Computed values

Task: estimate the HSE result for Sr4TaNb3O14 [Amm2] (remark: doubtful: it includes the strain energy of another functional's geometry).
Answer: mixing energy relative to Sr₂Ta₂O₇ and Sr₂Nb₂O₇ in the Cmcm structure -0.883 meV per atom